Computed values

Task: estimate the HSE result for Mg2AsN3 (space group Cmc21) (temperature: 300).
Answer: phonon thermal conductivity along c at 300 K from Boltzmann transport calculations with the HSE06 hybrid functional 51.22 W/m-K

Task: estimate the HSE result for K2HgGeTe4 (space group I-42m) (temperature: 300).
Answer: phonon thermal conductivity along c at 300 K from Boltzmann transport calculations with the HSE06 hybrid functional 1.04 W/m-K

Task: estimate the HSE result for Cs3CuSeSiTe3 (space group Cm, no. 8) (temperature: 300).
Answer: phonon thermal conductivity along c at 300 K from Boltzmann transport calculations with the HSE06 hybrid functional 0.38 W/m-K

Q: What does HSE give for BaLuAgTe3 (space group Cmcm) (temperature: 300)?
A: The phonon thermal conductivity along c at 300 K from Boltzmann transport calculations with the HSE06 hybrid functional is 0.95 W/m-K.

Q: What does HSE give for cristobalite-type AsBO4 (temperature: 300)?
A: The phonon thermal conductivity along c at 300 K from Boltzmann transport calculations with the HSE06 hybrid functional is 35.32 W/m-K.

Task: estimate the HSE result for CaNaO8ReW (space group I-4, no. 82) (temperature: 300).
Answer: phonon thermal conductivity along c at 300 K from Boltzmann transport calculations with the HSE06 hybrid functional 1.07 W/m-K

Task: estimate the HSE result for Ag6Cd3S3Sb4Se9 (space group R3, no. 146) (temperature: 300).
Answer: phonon thermal conductivity along c at 300 K from Boltzmann transport calculations with the HSE06 hybrid functional 0.54 W/m-K

Task: estimate the HSE result for Ga2GeO5 (space group Imm2, no. 44) (temperature: 300).
Answer: phonon thermal conductivity along c at 300 K from Boltzmann transport calculations with the HSE06 hybrid functional 11.81 W/m-K

In the lab, SZn (zincblende, F-43m) shows a thermal conductivity of 26.4 W/(m K) (273 K, natural mineral).
Q: What does HSE give for SZn (space group P42/mnm, no. 136) (temperature: 300)?
A: The phonon thermal conductivity along c at 300 K from Boltzmann transport calculations with the HSE06 hybrid functional is 22.06 W/m-K and the HSE06 isotope effect P = κ_pure/κ_nat − 1 on the lattice thermal conductivity at 300 K is 4.9 %.

Task: estimate the HSE result for AsGeO6Y (space group P312, no. 149) (temperature: 300).
Answer: phonon thermal conductivity along c at 300 K from Boltzmann transport calculations with the HSE06 hybrid functional 11.97 W/m-K

Q: What does HSE give for Be2CoCuO4 (space group P-3m1, no. 164) (temperature: 300)?
A: The phonon thermal conductivity along c at 300 K from Boltzmann transport calculations with the HSE06 hybrid functional is 62.89 W/m-K.

Experimentally, Al2O4Zn (Fd-3m) has a thermal conductivity of 27.3 W/(m K) (ceramic, 97.0% dense, xenon flash).
Q: What does HSE give for Al2O4Zn spinel (temperature: 300)?
A: The phonon thermal conductivity along c at 300 K from Boltzmann transport calculations with the HSE06 hybrid functional is 29.38 W/m-K.

Task: estimate the HSE result for rock-salt CaSe (space group Fm-3m) (temperature: 300).
Answer: phonon thermal conductivity along c at 300 K from Boltzmann transport calculations with the HSE06 hybrid functional 15.00 W/m-K

Q: What does HSE give for Al2AsGeK (space group P3m1, no. 156) (temperature: 300)?
A: The phonon thermal conductivity along c at 300 K from Boltzmann transport calculations with the HSE06 hybrid functional is 1.90 W/m-K.

Task: estimate the HSE result for NOSYZr (space group P-3m1, no. 164) (temperature: 300).
Answer: phonon thermal conductivity along c at 300 K from Boltzmann transport calculations with the HSE06 hybrid functional 8.02 W/m-K

Task: estimate the HSE result for AlN4TaZn2 (space group I-42m, no. 121) (temperature: 300).
Answer: phonon thermal conductivity along c at 300 K from Boltzmann transport calculations with the HSE06 hybrid functional 41.88 W/m-K

Q: What does HSE give for double perovskite AlO6Sr2Ta (space group Fm-3m, no. 225) (temperature: 300, grain: 20)?
A: The phonon thermal conductivity along c at 300 K from Boltzmann transport calculations with the HSE06 hybrid functional is 8.41 W/m-K.

Q: What does HSE give for AlO3Rh (space group R3c, no. 161) (temperature: 300)?
A: The phonon thermal conductivity along c at 300 K from Boltzmann transport calculations with the HSE06 hybrid functional is 40.53 W/m-K.

Q: What does HSE give for CaCo2NiO6 (space group C2/m, no. 12) (temperature: 300)?
A: The phonon thermal conductivity along c at 300 K from Boltzmann transport calculations with the HSE06 hybrid functional is 11.33 W/m-K.

Task: estimate the HSE result for Cd2In4Sn2AsP7 (space group Cm) (temperature: 300).
Answer: phonon thermal conductivity along c at 300 K from Boltzmann transport calculations with the HSE06 hybrid functional 24.34 W/m-K

Task: estimate the HSE result for CsNi3ScHf2Te6 (space group P31m) (temperature: 300).
Answer: phonon thermal conductivity along c at 300 K from Boltzmann transport calculations with the HSE06 hybrid functional 0.17 W/m-K

Task: estimate the HSE result for AsGaMg2N4 (space group I-4, no. 82) (temperature: 300).
Answer: phonon thermal conductivity along c at 300 K from Boltzmann transport calculations with the HSE06 hybrid functional 60.01 W/m-K

Task: estimate the HSE result for CuBe2BS4 (space group I-42m) (temperature: 300).
Answer: phonon thermal conductivity along c at 300 K from Boltzmann transport calculations with the HSE06 hybrid functional 22.08 W/m-K

Task: estimate the HSE result for HgHfV2O8 (space group I-4) (temperature: 300).
Answer: phonon thermal conductivity along c at 300 K from Boltzmann transport calculations with the HSE06 hybrid functional 1.94 W/m-K